Simulation summary

silver zinc phosphate (AgZnPO4) (I-4), (001) plane strained biaxially by +1.6%, remaining dimensions unchanged | r2SCAN meta-GGA | ⟨dNN⟩: 1.731 angstrom | minimum first-shell coordination distance d_min of Zn: 1.961 angstrom | largest Zn–ligand distance in the first coordination shell: 1.961 angstrom
Cd1 In1 Pd1 Ru1 (F-43m), in the MgRuPdIn lattice | r2SCAN meta-GGA | ⟨dNN⟩: 2.748 angstrom | Cd-site bond length averaged over the 8 nearest neighbours: 2.748 angstrom
VWCN (Pm), on the lattice of TaWCN | DFT (PBEsol) | ⟨dNN⟩: 2.192 angstrom | V-site bond length averaged over the 6 nearest neighbours: 2.201 angstrom
Mg1 S2 Se2 Zn3 (R3m), +1% uniaxial deformation along [0001], cell otherwise fixed | r2SCAN meta-GGA | ⟨dNN⟩: 2.411 angstrom | minimum first-shell coordination distance d_min of S: 2.344 angstrom | largest S–ligand distance in the first coordination shell: 2.469 angstrom
In3AlP4 (I-42m), on the lattice of In3AlAs4 | r2SCAN meta-GGA | ⟨dNN⟩: 2.531 angstrom | P-site bond length averaged over the 4 nearest neighbours: 2.598 angstrom
Ba2 O5 Rb1 Ta1 (Immm), in the RbSr2TaO5 lattice | r2SCAN meta-GGA | ⟨dNN⟩: 2.197 angstrom | Ba-site bond length averaged over the 7 nearest neighbours: 2.623 angstrom
At1 Cl3 (Cmc21), strained +5.4% in shear between [100] and [001] | r2SCAN+D3(BJ) | ⟨dNN⟩: 2.535 angstrom | minimum first-shell coordination distance d_min of At: 2.460 angstrom | largest At–ligand distance in the first coordination shell: 2.769 angstrom
As4 Cu1 Ta2 (P-4m2), in the Zr2CuAs4 lattice | r2SCAN meta-GGA | ⟨dNN⟩: 2.586 angstrom | Ta-site bond length averaged over the 10 nearest neighbours: 2.874 angstrom
In3GaP3As (Pm), -2.25% biaxial strain in the (001) plane, other dimensions held | HSE06 hybrid DFT | ⟨dNN⟩: 2.442 angstrom | minimum first-shell coordination distance d_min of In: 2.504 angstrom | largest In–ligand distance in the first coordination shell: 2.604 angstrom
D022 vanadium trialuminide, strained +4.5% in shear between [100] and [001] | r2SCAN meta-GGA | ⟨dNN⟩: 2.640 angstrom | minimum first-shell coordination distance d_min of V: 2.648 angstrom | largest V–ligand distance in the first coordination shell: 2.854 angstrom
Au2 Cd1 Se1 Si1 Te3 (Cm), in the Ag2CdSiSeTe3 lattice | r2SCAN meta-GGA | ⟨dNN⟩: 2.560 angstrom | Au-site bond length averaged over the 4 nearest neighbours: 2.731 angstrom
LaAu (Cmcm), on the lattice of LaNi | r2SCAN meta-GGA | ⟨dNN⟩: 2.912 angstrom | Au-site bond length averaged over the 9 nearest neighbours: 2.982 angstrom
K1 Li2 Rb1 Se2 (P4mm), (110) plane strained biaxially by +3%, remaining dimensions unchanged | r2SCAN meta-GGA | ⟨dNN⟩: 2.930 angstrom | minimum first-shell coordination distance d_min of Rb: 3.454 angstrom | largest Rb–ligand distance in the first coordination shell: 3.596 angstrom
Au2 Cd1 I4 (I-42m), in the Ag2CdI4 lattice | HSE06 hybrid DFT | ⟨dNN⟩: 2.828 angstrom | Au-site bond length averaged over the 4 nearest neighbours: 2.827 angstrom
Al3 Pd2 Sr1 (P6/mmm), in the SrCu2Al3 lattice | r2SCAN meta-GGA | ⟨dNN⟩: 2.689 angstrom | Pd-site bond length averaged over the 6 nearest neighbours: 2.592 angstrom
Au2 Cs1 Rb1 Se4 Te2 (C2), +1% uniaxial deformation along [100], cell otherwise fixed | r2SCAN meta-GGA | ⟨dNN⟩: 2.690 angstrom | minimum first-shell coordination distance d_min of Rb: 3.557 angstrom | largest Rb–ligand distance in the first coordination shell: 4.003 angstrom
Al5 As4 Bi3 In2 (R3m), +1.6% uniaxial deformation along [1-100], cell otherwise fixed | r2SCAN meta-GGA | ⟨dNN⟩: 2.573 angstrom | minimum first-shell coordination distance d_min of Al: 2.468 angstrom | largest Al–ligand distance in the first coordination shell: 2.740 angstrom
Cs1 Na1 O4 Os1 (I-4), in the RbNaOsO4 lattice | HSE06 hybrid DFT | ⟨dNN⟩: 2.024 angstrom | Cs-site bond length averaged over the 8 nearest neighbours: 3.107 angstrom
Mo1 O8 Si1 Y2 (I-4), in the Y2GeMoO8 lattice | HSE06 hybrid DFT | ⟨dNN⟩: 1.821 angstrom | Si-site bond length averaged over the 4 nearest neighbours: 1.667 angstrom
orthorhombic perovskite strontium zirconium oxide (Pnma), strained +2.25% in shear between [010] and [100] | r2SCAN meta-GGA | ⟨dNN⟩: 2.183 angstrom | minimum first-shell coordination distance d_min of Sr: 2.520 angstrom | largest Sr–ligand distance in the first coordination shell: 2.934 angstrom
Ba1 F1 Te2 Y1 (P4/mmm), in the BaYSe2F lattice | r2SCAN meta-GGA | ⟨dNN⟩: 2.696 angstrom | Te-site bond length averaged over the 2 nearest neighbours: 2.792 angstrom
In2Al2PSb3 (P3m1), on the lattice of In2Al2PAs3 | r2SCAN meta-GGA | ⟨dNN⟩: 2.487 angstrom | Sb-site bond length averaged over the 4 nearest neighbours: 2.594 angstrom
YCuSn (P63mc), on the lattice of YAuSn | r2SCAN meta-GGA | ⟨dNN⟩: 2.857 angstrom | Cu-site bond length averaged over the 7 nearest neighbours: 2.901 angstrom
As3 Ga7 P4 (R3m), in the Al7P4As3 lattice | r2SCAN meta-GGA | ⟨dNN⟩: 2.388 angstrom | Ga-site bond length averaged over the 4 nearest neighbours: 2.409 angstrom